DFT results

Calculations on Nb2CP2 (C2/m, #12) with rVV10 yield a volumetric mass density of 5.985 g/cm3, a mean nearest-neighbor separation of 2.276 Å, an a-axis lattice constant of 5.735 Å, a lattice parameter b of 3.227 Å, a unit-cell edge length c of 7.937 Å and a cell angle beta (conventional cell) of 101.0 deg.